Computed values

RuCoIr6 (space group P4/mmm, #123) (under 5 GPa) was studied in PBEsol, where its calculated band gap equals 0.00 eV. Within HSE06, ordered LaP2O4Br0.5Cl0.5 (space group I4/mmm, #139) is found to have a calculated band gap of 0.50 eV. C7H5P (space group Pc, #7) (+1% [010] uniaxial strain) was studied in rVV10, where its calculated band gap equals 2.57 eV. Fe7Co3PdNi3 (space group P4mm, #99) was studied in HISS, where its calculated band gap equals 0.00 eV. Within HSE06, AuAsTe (space group C2/c, #15) is found to have a calculated band gap of 1.02 eV. indium fluoride (space group Pm-3m, #221) was studied in GW (G0W0@PBE), where its calculated band gap equals 7.74 eV. Experimentally, InF3 (R-3c) has a band gap of 8.2 eV. Within HISS, Ta5VRhNi (space group Pmm2, #25) is found to have a calculated band gap of 0.00 eV. Within HSE06, Cs3MoO3H3 (space group R3, #146) (in the unit cell of Cs3MoO3F3) is found to have a calculated band gap of 3.98 eV. Al5NPAs3 (space group R3m, #160) was studied in r²SCAN, where its calculated band gap equals 0.31 eV. Within PBE0, C6Br4O6Ru2 (space group C2/m, #12) (under 2 GPa) is found to have a calculated band gap of 4.21 eV. CuHg2GaSe4 (space group Fmm2, #42) was studied in SOGGA11-X, where its calculated band gap equals 2.24 eV. Ti2Ir2CoCuAl2 (space group P-4m2, #115) (spin-parallel state) was studied in HISS, where its calculated band gap equals 0.00 eV. Within HSE06+D3(BJ), Ga2AlN2Sb (space group P6_3mc, #186) (under 0.5 GPa) is found to have a calculated band gap of 0.00 eV. Ag5PO4F2 (space group Amm2, #38) (+3% [100] uniaxial strain) was studied in SOGGA, where its calculated band gap equals 0.00 eV. Within HSE06, MnWB (space group P4/mbm, #127) is found to have a calculated band gap of 0.00 eV. MgAl2GeO6 (space group R3, #146) (in the unit cell of MgAl2SnO6) was studied in r²SCANh, where its calculated band gap equals 5.53 eV.